Calculated properties

We ran MACE-MPA-0 (machine-learned potential) on CoNi3Si8 (Cmmm) (-3% uniaxial strain along [001]) and found that its E_strain is 6.286 meV atom⁻¹ and its uniaxial stress (+ tensile, − compressive) is -4.877 GPa.
When ordered Ge1.5Si1.5N4 (P31c) (+3% (0001) biaxial strain) is calculated with PBEsol, the E_strain is 25.32 meV atom⁻¹ and the average of the two in-plane principal stresses (tension taken as positive) is 11.72 GPa.
We ran SevenNet-0 (machine-learned potential) on N8O6ScSi6Y3 (Cm) (uniaxial [100] strain of -1%) and found that its E_strain is 0.919 meV atom⁻¹ and its uniaxial stress (+ tensile, − compressive) is -2.471 GPa.
We ran vdW-DF-cx+U on ordered Mg0.5Zn0.5O (Cmmm) (+1.6% (001) biaxial strain) and found that its E_strain is 2.353 meV atom⁻¹ and its average of the two in-plane principal stresses (tension taken as positive) is 2.231 GPa.
When In3GaTeSe3 (P3m1) (+2.25% shear strain between [11-20] and [1-100]) is calculated with optB88-vdW, the E_strain is 0.997 meV atom⁻¹ and the σ_shear is 0.455 GPa.
We ran PBE on Zn4Se3Te (Cm) (+1% uniaxial strain along [010]) and found that its E_strain is 0.482 meV atom⁻¹ and its uniaxial stress (+ tensile, − compressive) is 0.678 GPa.
When 2H-tungsten diselenide (-1.2% (0001) biaxial strain) is calculated with LDA, the E_strain is 4.836 meV atom⁻¹ and the average of the two in-plane principal stresses (tension taken as positive) is -3.094 GPa.
When AgLiNb2O6 (R32) (+2% strain along the [0001] axis, no transverse cell relaxation) is calculated with PBEsol, the E_strain is 3.165 meV atom⁻¹ and the uniaxial stress (+ tensile, − compressive) is 5.070 GPa.
We ran PBE+D3(BJ) on WZ gallium arsenide (-2.4% (0001) biaxial strain) and found that its E_strain is 14.31 meV atom⁻¹ and its average of the two in-plane principal stresses (tension taken as positive) is -4.285 GPa.
We ran PBE on a sheet of Mo2ReS5Se (biaxial strain ε∥ = +1.6%) and found that its E_strain is 6.084 meV atom⁻¹ and its mean in-plane 2D stress (positive = tensile) is 2.233 N/m.
When Co5IrMoTa (Amm2) (+1% (001) biaxial strain) is calculated with SevenNet-0 (machine-learned potential), the E_strain is 2.192 meV atom⁻¹ and the average of the two in-plane principal stresses (tension taken as positive) is 2.825 GPa.
When argutite (germanium dioxide) (-1% (100) biaxial strain) is calculated with rigid-ion Morse (force field), the E_strain is 3.215 meV atom⁻¹ and the average of the two in-plane principal stresses (tension taken as positive) is -5.524 GPa.
We ran PET-MAD-S 1.6 (machine-learned potential) on ordered Zr0.5Ti0.5Si (Pmn21) (-3% strain along the [001] axis, no transverse cell relaxation) and found that its E_strain is 13.74 meV atom⁻¹ and its uniaxial stress (+ tensile, − compressive) is -9.224 GPa.
We ran GFN1-xTB (tight binding) on 1T-platinum disulfide (-3.6% (0001) biaxial strain) and found that its E_strain is 0.454 meV atom⁻¹ and its average of the two in-plane principal stresses (tension taken as positive) is 0.523 GPa.
When chromium tetraboride (CrB4) (Immm) (+1% (010) biaxial strain) is calculated with PET-OMAD-S (machine-learned potential), the E_strain is 3.268 meV atom⁻¹ and the average of the two in-plane principal stresses (tension taken as positive) is 7.159 GPa.
We ran PET-OMat-S (machine-learned potential) on β-tin (I41/amd) (+0.5% (110) biaxial strain) and found that its E_strain is 0.373 meV atom⁻¹ and its average of the two in-plane principal stresses (tension taken as positive) is 0.383 GPa.
When Sb4OSe4Te (Cm) (-1.5% biaxial strain in the (100) plane, other dimensions held) is calculated with PBE+D3(BJ), the E_strain is 3.794 meV atom⁻¹ and the average of the two in-plane principal stresses (tension taken as positive) is -1.565 GPa.
When KAu3S2 (C2/m) (+0.75% uniaxial strain along [001]) is calculated with PET-MAD-S 1.6 (machine-learned potential), the E_strain is 0.116 meV atom⁻¹ and the uniaxial stress (+ tensile, − compressive) is 0.038 GPa.
We ran MACE-MPA-0 (machine-learned potential) on γ-TiH (P42/mmc) (+2.4% biaxial strain in the (001) plane, other dimensions held) and found that its E_strain is 9.439 meV atom⁻¹ and its average of the two in-plane principal stresses (tension taken as positive) is 6.091 GPa.
We ran rigid-ion Morse (force field) on ordered BaZr0.5Ti0.5O3 (P4/mmm) (+3.6% [100]/[001] shear strain) and found that its E_strain is 5.700 meV atom⁻¹ and its σ_shear is 3.673 GPa.
When NaPZn (P4/nmm) (uniaxial [001] strain of -3%) is calculated with PBEsol, the E_strain is 4.295 meV atom⁻¹ and the uniaxial stress (+ tensile, − compressive) is -2.382 GPa.
We ran SevenNet-0 (machine-learned potential) on Fe2Mn9Pt (P4/mmm) (uniaxial [100] strain of +1.5%) and found that its E_strain is 0.352 meV atom⁻¹ and its uniaxial stress (+ tensile, − compressive) is 0.709 GPa.
We ran PBEsol on ordered Ga0.75Al0.25As (Pm) (+2% (001) biaxial strain, out-of-plane dimension fixed) (remark: doubtful) and found that its E_strain is 9.616 meV atom⁻¹.
We ran PET-OMat-S (machine-learned potential) on C5Ti8 (R-3m) (-2.4% (0001) biaxial strain) and found that its E_strain is 18.40 meV atom⁻¹ and its average of the two in-plane principal stresses (tension taken as positive) is -10.30 GPa.
We ran rigid-ion Morse (force field) on Ba2SrTi3O9 (Amm2) (+1.2% biaxial strain in the (001) plane) (remark: doubtful) and found that its E_strain is 3.807 meV atom⁻¹ and its average of the two in-plane principal stresses (tension taken as positive) is 3.976 GPa.
We ran PBE+D3(BJ) on WS2 (P63/mmc) (-1.5% biaxial strain in the (0001) plane) and found that its E_strain is 7.632 meV atom⁻¹ and its average of the two in-plane principal stresses (tension taken as positive) is -4.800 GPa.
We ran PBEsol on As2Ga3Sb (Imm2) (-0.75% (001) biaxial strain) and found that its E_strain is 0.997 meV atom⁻¹ and its average of the two in-plane principal stresses (tension taken as positive) is -0.790 GPa.
We ran LDA on ordered W0.5Mo0.5Se1.5Te0.5 (P3m1) (uniaxial [1-100] strain of -0.75%) and found that its E_strain is 0.736 meV atom⁻¹ and its uniaxial stress (+ tensile, − compressive) is -1.383 GPa.
We ran PBEsol on K4ZnAsP (R3m) (+1.5% uniaxial strain along [11-20]) and found that its E_strain is 0.610 meV atom⁻¹ and its uniaxial stress (+ tensile, − compressive) is 0.399 GPa.
When ordered Hf0.25Zr0.25Ti0.5O2 (C222) (uniaxial [010] strain of -1.5%) is calculated with PBE, the E_strain is 1.221 meV atom⁻¹ and the uniaxial stress (+ tensile, − compressive) is -1.864 GPa.
We ran GFN1-xTB (tight binding) on ordered InP0.5As0.5 (P-4m2) (-1.5% (001) biaxial strain) and found that its E_strain is 2.463 meV atom⁻¹ and its average of the two in-plane principal stresses (tension taken as positive) is -0.964 GPa.
We ran LAK on SiGe (P-3m1) (+4.5% biaxial strain in the (0001) plane) and found that its E_strain is 53.74 meV atom⁻¹ and its average of the two in-plane principal stresses (tension taken as positive) is 7.884 GPa.